La₂SbO [P4/nmm]; r2SCAN+rVV10; density of states at the Fermi level 0.53 per eV per atom
MnAu₄Zn₅ [P4/mmm]; r²SCAN; density of states at the Fermi level 0.23 per eV per atom
Cu3InS4 [I-42m]; r²SCAN; density of states at the Fermi level 0.73 per eV per atom
HfNbMn₄ [P3̄m1]; r²SCAN; density of states at the Fermi level 0.67 per eV per atom
Sr₆TiIr₂O₁₂ [C2/m]; r²SCAN; density of states at the Fermi level 0.12 per eV per atom
Yb₆Cu₁₆Al₇ [Fm3̄m]; r²SCAN; density of states at the Fermi level 1.00 per eV per atom
Pt₈Al [I4/mmm]; r²SCAN; density of states at the Fermi level 0.96 per eV per atom
Ba3AuGa [Fmmm]; r²SCAN; density of states at the Fermi level 0.84 per eV per atom
Ti₃Fe₅P₄ [Pm]; r²SCAN; density of states at the Fermi level 0.42 per eV per atom
TaNbIr₆ [P4/mmm]; r²SCAN; density of states at the Fermi level 0.28 per eV per atom
TiPd₆Al₅ [Immm]; r²SCAN; density of states at the Fermi level 0.46 per eV per atom
ZrW₃Fe₈ [P3m1]; r²SCAN; density of states at the Fermi level 0.88 per eV per atom